{"formula": "cubic Pd2Ni6N", "sg": "No. 225", "xc": "r2SCAN+rVV10", "average DOS within approximately ±0.2 eV of the Fermi level [states/eV per atom]": 1.251}
{"formula": "trigonal Ta5Mo", "sg": "No. 164", "case": "(10-10)-oriented surface, 12.0 Å film", "xc": "LDA", "average DOS within approximately ±0.2 eV of the Fermi level [states/eV per atom]": 1.245}
{"formula": "BaZn2Si2", "sg": "I4/mmm", "case": "(100) surface, 4.4 Å film", "xc": "PBEsol+D3", "average DOS within approximately ±0.2 eV of the Fermi level [states/eV per atom]": 0.382}
{"formula": "hexagonal ScRuSi", "sg": "No. 189", "xc": "r2SCAN", "average DOS within approximately ±0.2 eV of the Fermi level [states/eV per atom]": 0.233}
{"formula": "Ca2AgIn", "case": "slab cut parallel to the (100) plane, about 10 Å thick ({110} on the underlying cubic axes)", "xc": "HSE06", "remark": "doubtful", "average DOS within approximately ±0.2 eV of the Fermi level [states/eV per atom]": 0.582}
{"formula": "monoclinic TaMoSe4", "sg": "No. 6", "case": "free-standing 2D crystal, 3 layers", "xc": "LDA", "average DOS within approximately ±0.2 eV of the Fermi level [states/eV per atom]": 0.568}
{"formula": "tetragonal CaAgCuSi2", "sg": "No. 119", "case": "(100)-oriented surface, 4.1 Å film", "xc": "HSE06", "average DOS within approximately ±0.2 eV of the Fermi level [states/eV per atom]": 0.504}
{"formula": "trigonal LaAu2ZnGa2", "sg": "No. 164", "case": "(11-20)-oriented surface, 8.7 Å film", "xc": "BEEF-vdW", "average DOS within approximately ±0.2 eV of the Fermi level [states/eV per atom]": 0.681}
{"formula": "Ru2Rh3Pt4", "sg": "C2/m", "xc": "HSEsol", "average DOS within approximately ±0.2 eV of the Fermi level [states/eV per atom]": 0.870}
{"formula": "PtPd4", "sg": "I4/m", "case": "(110) surface, 13.0 Å film", "xc": "r2SCAN", "average DOS within approximately ±0.2 eV of the Fermi level [states/eV per atom]": 1.896}
{"formula": "monoclinic NiAu2Sn4", "sg": "No. 12", "xc": "HSE06", "average DOS within approximately ±0.2 eV of the Fermi level [states/eV per atom]": 0.316}
{"formula": "MgZrZn2", "case": "slab cut parallel to the (110) plane, about 12 Å thick, with Hf for the outermost Mg", "xc": "HSE12s", "average DOS within approximately ±0.2 eV of the Fermi level [states/eV per atom]": 0.530}
{"formula": "Ti2ZrMoC4", "sg": "R3m", "case": "(11-20) surface, 6.2 Å film", "xc": "HSE06", "average DOS within approximately ±0.2 eV of the Fermi level [states/eV per atom]": 0.263}
{"formula": "ScIrGa2", "case": "slab cut parallel to the (110) plane, about 8 Å thick (on the ordered crystal's own axes), with Y for the outermost Sc", "xc": "LDA", "average DOS within approximately ±0.2 eV of the Fermi level [states/eV per atom]": 0.567}
{"formula": "tetragonal YNb2Ru3", "sg": "No. 123", "case": "(110)-oriented surface, 8.9 Å film", "xc": "MS1", "average DOS within approximately ±0.2 eV of the Fermi level [states/eV per atom]": 0.755}
{"formula": "Pd5Ag", "sg": "P4/mmm", "case": "(101) surface, 10.7 Å film", "xc": "r2SCAN+SOC", "average DOS within approximately ±0.2 eV of the Fermi level [states/eV per atom]": 1.530}